Computed values

compound & system & theory & remark & result \\
\hline
elementary step O$_2$* → 2O* on Rh(111) with a Cl precoverage of 6.0 × 10¹⁴ atoms/cm² & supercell area of 1.01 nm² & harmonic transition-state theory on RPBE//rev-vdW-DF2 & any barrier to entering the layer is left out & log10 of the reactive sticking probability at 300 °C, assuming no blocking by the layer -3.0 \\
reaction N2H4* → 2 NH2* on Ru(0001) precovered with 0.6 cymene per nm² & 1.59 nm² cell, cymene: p-cymene & harmonic transition-state theory on rev-vdW-DF2 & this method missed its lab check on clean surfaces' barriers; any barrier to entering the layer is left out & log10 of the reactive sticking probability at 300 °C, assuming no blocking by the layer 0.0 \\
bond scission of adsorbed AlHI$_2$ that gives AlI$_2$* and H* on molybdenum (110) & - & harmonic transition-state theory on RPBE//rev-vdW-DF2 & no saddle, as the path falls straight to the products; a reactant or product has no intact minimum; further bonds break past the saddle & log10 of the reactive sticking coefficient at 300 °C 0.0 \\